PBEsol run on Chevrel-phase SnMo₆S₈, uniaxially strained by -0.8% along [0001] finished: average lateral strain = 0.297 %
PBE+D3(BJ) run on ReZrSe₄ [P6̄m2], uniaxially strained by +0.8% along [112̄0] finished: average lateral strain = -0.359 %
PBE run on Al₂Ga₄P₃Sb₃ [P4̄m2], uniaxially strained by +2.4% along [110] finished: average lateral strain = -0.696 %
PBE run on PbFCl-type BaFI, uniaxially strained by -2.25% along [110] finished: average lateral strain = 2.544 %